HSEsol predicts that the Ba₂CN₂Br₂(010) surface in C2/m (11.5 Å thin film) has a CBM depth below vacuum of 1.31 eV.